With r2SCAN+rVV10//rev-vdW-DF2, we obtain for Ru(EtCp)(dmpd) adsorbed on Ru(10-15) precovered with 1.2 (EtCp) per nm² (1.69 nm² cell, dmpd: 2,4-dimethylpentadienyl) (remark: the same calculation in rev-vdW-DF2 missed its lab check on clean surfaces) an adsorption energy (negative if bound) of -4.27 eV and a change in adsorption energy from the clean surface (positive if weaker) of 0.43 eV. With ωB97M-V//r2SCAN+rVV10, we obtain for EtOH adsorbed on fluorinated anatase TiO2(001), with 4.7 terminal F per nm² (coverage 0.78 per nm², intact) (remark: not checked against measurements; the real surface's reconstruction is left out) an adsorption energy (negative if bound) of -1.29 eV.